DFT results

| Compound | Space group | Case | Functional | Remark | Result |
|---|---|---|---|---|---|
| vapor-phase conversion of SnCl2 and SiCl3 into SnCl and SiCl4 by an abstraction mechanism | - | - | r²SCAN-D4//ωB97X-D3(BJ) | the same calculation in ωB97M-V missed its lab check on activation energies | activation enthalpy at 298 K (from separated reactants, doublet path) -32.3 kJ/mol |
| In-Ga-Zn oxide (amorphous, 2:3:1 metal atomic ratio) | - | Zn atom (bonded to 4 O at 1.96 to 2.03 Å), defect-free, quenched sample 3 | LAK on r²SCAN geometries | such values missed their lab check; a learned potential made the glass; the sign means little, as η is near 1 | quadrupole coupling C_Q of ⁶⁷Zn -12.1 MHz |
| reaction of W(CH3O)Br4 with CH3OH to form W(CH3O)2Br3 and HBr in the gas phase | - | - | transition-state theory with Eckart tunneling on ωB97M-V//ωB97X-D3(BJ) | this method missed its lab check on rates; overstated, as the saddle lies below the reactants; strong spin-orbit coupling is left out | log10 of the reaction probability per collision (100 °C, high-pressure limit) -3.4; log10 of the reaction probability per collision (200 °C, high-pressure limit) -4.0; log10 of the reaction probability per collision (300 °C, high-pressure limit) -4.3; log10 of the reaction probability per collision (400 °C, high-pressure limit) -4.5 |
| GaF3(01-12) at its fivefold site | - | reaction Ga* + 3 F* + 2 H2(g) → Ga vacancy + GaH2F(g) + 2 HF(g) at a top Ga atom (originally bonded to 5 F), 2.01 nm² cell | HSE06-D3(BJ)//r²SCAN+rVV10 | r2SCAN+rVV10 missed its lab check on which materials etch | overall reaction energy per atom removed 5.00 eV |
| reactant complex of the gas-phase protolysis Co(acac)2 + CH3OH → Co(CH3O)(acac) + Hacac | - | quartet; Hacac: acetylacetone (enol), acac: acetylacetonate | ωB97X-D3(BJ) | - | Co-O distance (bond that the reaction breaks) 1.99 Å; Co-O Mayer bond order (bond that the reaction breaks) 0.88; H-O distance (bond that the reaction breaks) 0.97 Å; H-O Mayer bond order (bond that the reaction breaks) 0.94; Co-O distance (bond that the reaction forms) 2.42 Å; Co-O Mayer bond order (bond that the reaction forms) 0.17 |
| reaction Si3H8* + F* → SiH3SiH2SiH2* + HF* on Si-terminated TaSi2(10-12) precovered with 15.7 F per nm² | - | 1.53 nm² cell | optB88-vdW//rev-vdW-DF2 | the same calculation in rev-vdW-DF2 missed its lab check on clean surfaces' barriers; the surface itself rearranges; the layer rearranges into a lower form than its reference; an adsorbed state may be short-lived; it may split as it lands; the layer rearranges into a higher form than its reference, and a lower one may exist; the layer has a lower arrangement that the search missed; the barrier may be far too high, as the path may not begin at the reactant's lowest pose; the search may have missed a lower arrangement of the layer; may include a further rebuilding of the surface | activation barrier from the separately adsorbed reactants 3.59 eV |
| wurtzite aluminium nitride | - | yttrium–magnesium defect pair (Y_Al–Mg_Al), charge -1 | DFT (r2SCAN) | - | Bader charge of Al (one atom 3.7 Å from the defect's centre) 2.39 e; Bader charge of Al (mean over 2 atoms 4.1 Å from the defect's centre) 2.40 e; Bader charge of N (one atom 4.3 Å from the defect's centre) -2.41 e; Bader charge of Al (mean over 2 atoms 4.3 Å from the defect's centre) 2.40 e |
| hydroxylated α-quartz SiO2(0001) surface with a geminal silanol density of 9.7 OH/nm² | - | etch step (*O)2Si(OH)2 + HF(g) + NH3(g) → (*O)2SiF(OH) + H2O(g) + NH3(g) (HF replacing OH, with NH3 as the proton's relay), 1.44 nm² cell | r²SCAN+rVV10 | this method missed its lab check on barriers; a barrierless path may exist; a higher saddle may lie on the way; the saddle covers only a later part of the step; the saddle covers only part of the step; the saddle may be that of another motion | reverse barrier (from the adsorbed products) 0.28 eV |
| In-Ga-Zn oxide (amorphous, 3:2:1 metal atomic ratio) | - | O atom (bonded to 3 In and 1 Zn; 3.72 Å from the defect) at an O vacancy (charge 0; the missing O was bonded to 2 In and 1 Ga; nearest metals In at 1.5 Å, In at 1.8 Å, Ga at 2.2 Å, In at 3.6 Å and Ga at 3.7 Å) | LAK on r²SCAN geometries | such values missed their lab check; a learned potential made the glass; the structure isn't a minimum in HSE06 | quadrupole coupling C_Q of ¹⁷O 3.23 MHz |
| bare Ti(0001) slab | - | C atom (in C5H7O; bonded to H and 2 C, and to Ti of the surface) of reacted acetylacetone (enol) (split into C5H7O (on Ti), O (on Ti) and H (on Ti)), coverage 0.84 per nm² | r²SCAN ΔSCF on r²SCAN+rVV10 geometries | its lab check passed, but had no case like this; other products may be lower | core-level C 1s binding energy (from the Fermi level, calibrated to one measured line) 283.92 eV |
| diamond cubic elemental silicon | No. 227 | sulfur–gallium defect pair (S_Si–Ga_Si), in its lowest form at each charge | DFT (r2SCAN) | - | lowest principal value of the elastic dipole (positive if it expands the crystal) (charge 0) -1.2 eV; middle principal value of the elastic dipole (positive if it expands the crystal) (charge 0) 2.1 eV; highest principal value of the elastic dipole (positive if it expands the crystal) (charge 0) 2.1 eV |
| bare rutile GeO2(110) | - | etch step *Ge + *OH + HBr(g) → *Ge-Br + H2O(g) (HBr turning OH into H2O; once the site has reacted with 1 HBr), 1.07 nm² cell | r²SCAN+rVV10 | not checked against measurements; sensitive to the slab's thickness | adsorption energy before reaction (negative if bound) -0.61 eV; reaction energy (from the separated reactants to the separated products) 1.53 eV; reaction energy (from the separated reactants to the separated products, at the best site found) 0.74 eV; reaction energy (from the separated reactants to the adsorbed products, before desorption) -0.75 eV |
| initially bare TiN(100), after 2.8 exchanges per nm² of N for 3 Cl | - | one impact of a neutral 25 eV Ar atom, incident along the normal, aimed at a point 0.1 Å from the highest Ti atom, on a line that passes 0.10 Å from Ti at the top and 0.09 Å from N 1.9 Å below the top, slab at 0 K, depths below the host's highest atom, negative above it | r²SCAN molecular dynamics | one trajectory, not a mean | distance from the projectile to its nearest atom (at 48.5 fs) 2.81 Å; distance from the projectile to its nearest atom (at 64.8 fs) 3.43 Å; distance from the projectile to its nearest atom (at 81.5 fs) 3.91 Å; distance from the projectile to its nearest atom (at 98.2 fs) 4.17 Å; distance from the projectile to its nearest atom (at 115.1 fs) 4.27 Å; distance from the projectile to its nearest atom (at 131.9 fs) 4.45 Å |
| In-Ga-Zn oxide (amorphous, 1:3:6 metal atomic ratio) | - | Zn atom (bonded to 5 O; 3.91 Å from the defect) at an O vacancy with one H 4.0 Å away (charge -1; as H on metal; the missing O was bonded to 2 Ga and 2 Zn; the metals nearest to the vacant site are Ga at 1.3 Å, Zn at 1.8 Å, Zn at 2.0 Å, Zn at 3.1 Å and Ga at 3.6 Å) | HSE06 on r²SCAN geometries | such values missed their lab check; a learned potential made the glass; metals trap two of the electrons, and in HSE06 such forms are almost never as stable as charge +1; includes a lasting rearrangement of the glass | quadrupole coupling C_Q of ⁶⁷Zn 17.4 MHz |
| 4H-carborundum | No. 186 | osmium substituting for silicon, 4H polytype, charge -1, spin 1/2, on the hexagonal site of Si, about Cs symmetry, nucleus: C with 4 Si at 1.88 to 1.90 Å, 4.77 Å from the atom with the most spin, mean of 2 alike | hybrid DFT (HSE06) | - | isotropic ¹³C hyperfine coupling a 26.0 MHz; axial ¹³C hyperfine coupling b (A∥ = a + 2b) 1.31 MHz; net spin on the atom (in its Voronoi cell) 0.017 electrons; net s spin on the atom (in its PAW sphere) 0.004 electrons; net p spin on the atom (in its PAW sphere) 0.007 electrons |
| amorphous In-Zn oxide (In:Zn = 1:1) | - | O atom (neighbours In at 2.03 Å (which has 5 O), In at 2.07 Å (6 O), In at 2.14 Å (6 O); 3.11 Å from the defect) at an O vacancy with one H 4.2 Å away (charge +1; as H on metal; the missing O was bonded to 3 In and 1 Zn; the metals nearest to the vacant site are In at 2.0 Å, In at 2.3 Å, In at 2.5 Å, Zn at 2.6 Å and Zn at 2.6 Å) | LAK ΔSCF on r²SCAN geometries | not checked against measurements; a learned potential made the glass; without the cell's charged background, about 0.2 eV higher per unit of positive charge | core-level O 1s binding-energy shift (relative to its element's mean in the defect-free film) -0.29 eV |